Computed values

[r2SCAN] beta-Si3N4 (space group P63/m, No. 176), interstitial O diffusion, path: the lowest for long-range travel along one line, charge 0 (remark: not checked against measurements): diffusion barrier at -1.5% volume change under isotropic (hydrostatic) strain = 1.155 eV, diffusion barrier at +1.5% volume change under isotropic (hydrostatic) strain = 1.062 eV, migration barrier Em (ε_biaxial = -2%, (001) plane) = 1.176 eV, migration barrier Em (ε_biaxial = +2%, (001) plane) = 1.065 eV, minimum hopping barrier among orientations at ε = -1% under uniaxial stress σ ∥ [100] = 1.113 eV, minimum hopping barrier among orientations at ε = +1% under uniaxial stress σ ∥ [100] = 1.137 eV
[r2SCAN] 3C-SiC (space group F-43m), Ca migration by the interstitial mechanism, path: the lowest for long-range travel, charge +2 (remark: a rival form or path lies close; not checked against measurements): diffusion barrier at -1.5% volume change under isotropic (hydrostatic) strain = 1.608 eV, diffusion barrier at +1.5% volume change under isotropic (hydrostatic) strain = 1.566 eV, lowest migration barrier over all orientations under -2% biaxial strain in the (001) plane = 1.695 eV, lowest migration barrier over all orientations under +2% biaxial strain in the (001) plane = 1.569 eV, minimum hopping barrier among orientations at ε = -1% under uniaxial stress σ ∥ [110] = 1.578 eV, minimum hopping barrier among orientations at ε = +1% under uniaxial stress σ ∥ [110] = 1.543 eV
[r2SCAN] monoclinic HfO2 (space group P21/c, No. 14), interstitial Ti diffusion, path: the lowest for long-range travel along one line, charge +2 (remark: a change of spin could lower the barrier; a doubtful electronic state; not checked against measurements): diffusion barrier at -1.5% volume change under isotropic (hydrostatic) strain = 3.067 eV, diffusion barrier at +1.5% volume change under isotropic (hydrostatic) strain = 2.654 eV, migration barrier Em (ε_biaxial = -2%, (001) plane) = 2.934 eV, migration barrier Em (ε_biaxial = +2%, (001) plane) = 2.677 eV, diffusion barrier under uniaxial [100] loading, strain -1% = 2.961 eV, diffusion barrier under uniaxial [100] loading, strain +1% = 2.755 eV
[r2SCAN] β-Ga2O3 (space group C2/m, No. 12), interstitial Cl diffusion, path: the lowest for long-range travel along one line, charge +1 (remark: a rival form or path lies close; not checked against measurements): diffusion barrier at -1.5% volume change under isotropic (hydrostatic) strain = 0.243 eV, diffusion barrier at +1.5% volume change under isotropic (hydrostatic) strain = 0.312 eV, migration barrier Em (ε_biaxial = +2%, (001) plane) = 0.289 eV, diffusion barrier under uniaxial [100] loading, strain -1% = 0.348 eV, diffusion barrier under uniaxial [100] loading, strain +1% = 0.210 eV